formula & symmetry & method & result \\
\hline
La$_{2}$SnO$_{5}$ & Pnma & r2SCAN meta-GGA & average La Bader charge 2.15 e; average Sn Bader charge 2.53 e; average O Bader charge -1.37 e \\
Sr$_{2}$CuHfSe$_{5}$ & Cmc2$_{1}$ & HSE06 hybrid DFT & calculated band gap 0.00 eV \\
SrTaO$_{2}$N & Ima2 & r2SCAN meta-GGA & electron DOS effective mass 1.0 m0; conduction-band effective DOS at room temperature 2.6e+19 cm⁻³; gap to the next-higher conduction band 0.00 eV; effective mass of holes 0.60 m0; valence-band density-of-states effective mass 1.9 m0; hole effective density of states (Nv) at room temperature 6.5e+19 cm⁻³ \\
Y$_{2}$PdGe$_{6}$ & Amm2 & r2SCAN meta-GGA & D(E$_{F}$) 0.23 per eV per atom \\
SrLaMg$_{2}$Rh & P4/mmm & r2SCAN meta-GGA & unscreened Drude plasma frequency ħω_p 3.79 eV; minimum unscreened plasma energy over polarizations 3.28 eV; first (lowest) plasmon energy 11.58 eV; percentage of solar radiation absorbed by an opaque slab 46 %; luminous transmittance of a 10 nm thick film 36 %; spectral width of the indefinite-permittivity range 0.00 eV \\
Na$_{2}$MgIrO$_{4}$ & P2/m & r2SCAN meta-GGA & unscreened plasma frequency 0.76 eV; Fermi velocity v$_{F}$ (rms) 0.98 ×10⁵ m/s; electrical resistivity times electron MFP 95.0 ×10⁻¹⁶ Ω m²; min. plasma freq. 0.39 eV; maximum plasma energy ħω_p 0.98 eV; electrical resistivity times electron mean free path (ρ·λ) for transport along the best axis 65.9 ×10⁻¹⁶ Ω m² \\
ScNi$_{2}$Zn$_{4}$ & I4/mmm & r2SCAN meta-GGA & perceptual lightness L* 75; CIELAB a* 4; b* -2; chroma C* 5 \\
HfNbZn$_{4}$ & F-43m & r2SCAN meta-GGA & Nb NQCC (absolute value) 21.6 MHz; highest ν$_{NQR}$(Nb) 3.60 MHz; V$_{zz}$(Zn) 4.76 ×10²¹ V/m²; Zn-site field-gradient asymmetry parameter 0.00; Zn NQCC (absolute value) 14.0 MHz; highest ν$_{NQR}$(Zn) 4.21 MHz \\
MnSc$_{2}$TeO$_{8}$ & Cmmm & r2SCAN+U & cell volume per atom 11.2 Å^3/atom \\
LaPdSn2 & Cmcm & r2SCAN meta-GGA & Re ε$_{r}$ at 633 nm wavelength 0.48; absorptive part ε$_{2}$ of the complex permittivity for 633 nm light 16 \\
BaCu$_{2}$Sb$_{2}$Se$_{6}$ & P-1 & r2SCAN with spin–orbit coupling & valence-band spin-splitting energy 0.00 meV; VB spin-splitting coefficient α 0.00 eV Å; conduction band spin-splitting energy 0.00 meV; conduction-band spin-splitting coefficient α 0.00 eV Å \\
K$_{2}$Cu$_{3}$CdF$_{12}$ & R-3m & r2SCAN meta-GGA & magnetization M 0.08 Bohr magnetons per atom \\
Ta$_{5}$Ru$_{4}$Rh & P4/mmm & r2SCAN meta-GGA & average Ta Bader charge 1.18 e; average Ru Bader charge -1.19 e; average Rh Bader charge -1.14 e \\
Tl3Np3ZrS8 & R-3m & r2SCAN+rVV10 & Zr 4d orbital occupancy per atom 2.5; S 3p orbital occupancy per atom 4.6; occupied S 3p band center relative to the valence band maximum -3.59 eV \\
Ba$_{3}$Ti$_{3}$O$_{6}$(BO$_{3}$)$_{2}$ & P-62m & r2SCAN shifted to the HSE06 gap & direct absorption onset at α = 1 μm⁻¹ 4.18 eV; calculated blueshift of the absorption onset from the bandgap 0.45 eV; direct absorption onset at α = 10 μm⁻¹ 4.72 eV; coefficient of direct absorption for 589 nm light 0.00 per μm; ideal PCE at 0.5 μm absorber thickness (direct transitions only) 0.0 % \\
BaInAsO & Pmc2$_{1}$ & r2SCAN+rVV10 & electron DOS effective mass 0.31 m0; conduction-band effective DOS at room temperature 4.2e+18 cm⁻³; gap to the next-higher conduction band 1.28 eV; effective mass of holes 0.57 m0; valence-band density-of-states effective mass 1.1 m0; hole effective density of states (Nv) at room temperature 2.8e+19 cm⁻³ \\
Rb$_{2}$Sn$_{2}$BiP & P3m1 & r2SCAN+rVV10 & interband part of Im ε(ω) at a photon energy of 3 eV 13; interband part of Im ε(ω) at a photon energy of 5 eV 6.5 \\
SrZn$_{2}$F$_{6}$ & C2/m & r2SCAN with spin–orbit coupling & r2SCAN+SOC band gap 5.18 eV \\
TiPd$_{6}$In$_{5}$ & Cmmm & r2SCAN meta-GGA & average Bader volume per Ti atom 10.3 Å3; average Bader volume per Pd atom 18.8 Å3; average Bader volume per In atom 16.5 Å3 \\
BaPdSn$_{2}$Ge & I4mm & r2SCAN meta-GGA & D(E$_{F}$) 0.32 per eV per atom \\
ScO & Fm-3m & r2SCAN meta-GGA & interband part of Im ε(ω) at a photon energy of 3 eV 0.67; interband part of Im ε(ω) at a photon energy of 5 eV 0.11 \\
CaY$_{4}$S$_{7}$ & Cm & r2SCAN meta-GGA & rate of change of the band gap with pressure -31.9 meV/GPa; calculated V(dE_g/dV) 2.34 eV; calculated slope of the minimum direct gap vs. ln(V/V$_{0}$) 1.14 eV; bulk modulus B 73.1 GPa \\
ThTa$_{4}$O$_{12}$ & I4/mmm & r2SCAN with spin–orbit coupling & valence-band spin-splitting energy 0.00 meV; VB spin-splitting coefficient α 0.00 eV Å; conduction band spin-splitting energy 0.00 meV; conduction-band spin-splitting coefficient α 0.00 eV Å \\
YPd4ZnAl2 & R-3m & r2SCAN meta-GGA & V$_{zz}$(Al) 2.11 ×10²¹ V/m²; Al-site field-gradient asymmetry parameter 0.00; Al NQCC (absolute value) 7.49 MHz; highest ν$_{NQR}$(Al) 2.25 MHz \\
BaBi$_{5}$ & Immm & r2SCAN+rVV10 & cell volume per atom 34.3 Å^3/atom \\
BiTiS$_{2}$ & P3m1 & r2SCAN+rVV10 & reflectance at 450 nm 47 %; reflectance at 550 nm 41 %; reflectance at 633 nm 47 %; reflectance at 650 nm 47 % \\
CuPtTaO6 & P42nm & r2SCAN meta-GGA & size of the spin moment per copper atom with spin-orbit interaction included 0.96 μB \\
LaIr$_{4}$Ge$_{2}$ & P4$_{2}$/mnm & r2SCAN meta-GGA & unscreened plasma frequency 2.94 eV; Fermi velocity v$_{F}$ (rms) 3.64 ×10⁵ m/s; electrical resistivity times electron MFP 24.8 ×10⁻¹⁶ Ω m²; min. plasma freq. 2.66 eV; maximum plasma energy ħω_p 3.41 eV; electrical resistivity times electron mean free path (ρ·λ) for transport along the best axis 17.9 ×10⁻¹⁶ Ω m² \\
cubic perovskite SrNbO$_{3}$ & - & r2SCAN meta-GGA & small-sphere absorption in water over the 400–700 nm range 16 μm²/μm³; small-sphere absorption in water over the 700–1350 nm range 50 μm²/μm³ \\
Ca9Ga10Nb2Si6O42 & P1 & r2SCAN meta-GGA & electron DOS effective mass 12 m0; conduction-band effective DOS at room temperature 1e+21 cm⁻³; energy distance to the next-lowest conduction band with the same spin orientation 0.29 eV; E$_{CBM}$(opposite spin) − E$_{CBM}$ 3.34 eV; valence-band density-of-states effective mass 15 m0; hole effective density of states (Nv) at room temperature 1.5e+21 cm⁻³ \\
C$_{26}$H$_{22}$Ag$_{2}$F$_{14}$O$_{4}$S$_{2}$ & P-1 & r2SCAN+rVV10 & conduction-band effective mass at 7° from the a axis 3.6 m0; m$_{e}$* at 5° from c 12 m0 \\
Ca$_{5}$Rh$_{3}$ & P6$_{3}$/mcm & r2SCAN meta-GGA & average Ca Bader charge 1.23 e; average Rh Bader charge -2.05 e \\